{"formula": "RbCaBr2F", "sg": "P4/mmm, tetragonal", "xc": "r²SCAN+rVV10", "valence-band separation Ev1 − Ev2 [eV]": 0.10}
{"formula": "CaAsO2Br", "sg": "P21/m", "xc": "DFT (r2SCAN)", "valence-band separation Ev1 − Ev2 [eV]": 0.77}